As measured, Nb3Si (Ni3P type) has a density of 7.3 g/cm³. Nb3Si (I-4) was studied in DFT-r2SCAN, where its density equals 7.47 g/cm³, its energy above competing phases equals 47 meV/atom, its cohesive energy equals 6.44 eV/atom and its states at Fermi level equals 0.69 per eV per atom.